1. YSc6Te8 (Fm-3m): r2SCAN+rVV10 position of the reflectivity dip 400 nm, reflectivity at the bottom of the spectral dip 24 %
2. ZnInP (R-3m): r2SCAN position of the reflectivity dip 410 nm, reflectivity at the bottom of the spectral dip 52 %
3. TaNiCuAl (F-43m): r2SCAN position of the reflectivity dip 400 nm, reflectivity at the bottom of the spectral dip 41 %
4. HfNiCuZn (F-43m): r2SCAN position of the reflectivity dip 450 nm, reflectivity at the bottom of the spectral dip 31 %
5. MgHfPdCu (F-43m): r2SCAN position of the reflectivity dip 560 nm, reflectivity at the bottom of the spectral dip 35 %
6. Ti6RhSb2 (P-62m): r2SCAN position of the reflectivity dip 470 nm, reflectivity at the bottom of the spectral dip 47 %
7. La2RhSi (P2_1/m): r2SCAN position of the reflectivity dip 510 nm, reflectivity at the bottom of the spectral dip 45 %
8. Zr2IrPdCu2Al2 (P-4m2): r2SCAN position of the reflectivity dip 620 nm, reflectivity at the bottom of the spectral dip 40 %
9. pyrochlore ruthenate Eu2Ru2O7: r2SCAN position of the reflectivity dip 500 nm, reflectivity at the bottom of the spectral dip 21 %
10. La4Rh3 (I-43d): r2SCAN position of the reflectivity dip 410 nm, reflectivity at the bottom of the spectral dip 51 %
11. Ba3LaAg4 (P4/mmm): r2SCAN position of the reflectivity dip 570 nm, reflectivity at the bottom of the spectral dip 32 %
12. LaWMoSi2C (Pmmm): r2SCAN position of the reflectivity dip 470 nm, reflectivity at the bottom of the spectral dip 45 %
13. CoAl2 (I4/mmm): r2SCAN position of the reflectivity dip 680 nm, reflectivity at the bottom of the spectral dip 47 %
14. RuCuAl2 (P4/mmm): r2SCAN position of the reflectivity dip 410 nm, reflectivity at the bottom of the spectral dip 36 %
15. Y3Sc4Rh4 (Immm): r2SCAN position of the reflectivity dip 480 nm, reflectivity at the bottom of the spectral dip 42 %
16. ScAsS (P4/nmm): r2SCAN position of the reflectivity dip 410 nm, reflectivity at the bottom of the spectral dip 40 %
17. Sr2LaAu3 (Cmmm): r2SCAN position of the reflectivity dip 440 nm, reflectivity at the bottom of the spectral dip 16 %
18. YAg8Al4 (I4/mmm): r2SCAN position of the reflectivity dip 470 nm, reflectivity at the bottom of the spectral dip 53 %
19. Ba2Cu3AgAs4 (P-4m2): r2SCAN position of the reflectivity dip 590 nm, reflectivity at the bottom of the spectral dip 26 %
20. Hf2NiAs2 (P63/mmc): r2SCAN position of the reflectivity dip 470 nm, reflectivity at the bottom of the spectral dip 43 %
21. Ba2LaAg3O6 (P4/mmm): r2SCAN position of the reflectivity dip 570 nm, reflectivity at the bottom of the spectral dip 9 %
22. ScAuZn11 (C2/m): r2SCAN position of the reflectivity dip 540 nm, reflectivity at the bottom of the spectral dip 58 %
23. YPdZn (Cmcm): r2SCAN position of the reflectivity dip 410 nm, reflectivity at the bottom of the spectral dip 32 %
24. ScMgB4 (Immm): r2SCAN position of the reflectivity dip 540 nm, reflectivity at the bottom of the spectral dip 40 %
25. B2 ScRh (Pm-3m): r2SCAN position of the reflectivity dip 420 nm, reflectivity at the bottom of the spectral dip 27 %
26. BaCuN (C2/c): r2SCAN position of the reflectivity dip 450 nm, reflectivity at the bottom of the spectral dip 24 %
27. PdVSe5 (Cmcm): r2SCAN+rVV10 position of the reflectivity dip 500 nm, reflectivity at the bottom of the spectral dip 45 %
28. InTe-II: r2SCAN+rVV10 position of the reflectivity dip 740 nm, reflectivity at the bottom of the spectral dip 7 %
29. ThAl2 (Fd-3m): r2SCAN position of the reflectivity dip 460 nm, reflectivity at the bottom of the spectral dip 63 %
30. Ca2Au3P (Pmm2): r2SCAN position of the reflectivity dip 560 nm, reflectivity at the bottom of the spectral dip 35 %
31. MnNiAl2 (P4/mmm): r2SCAN position of the reflectivity dip 630 nm, reflectivity at the bottom of the spectral dip 41 %
32. Zr2Ag (P4/nmm): r2SCAN position of the reflectivity dip 600 nm, reflectivity at the bottom of the spectral dip 51 %